La4Co2In5 in P2/m by r2SCAN meta-GGA => mean spins by Hirshfeld partitioning (Co) 1.33 μB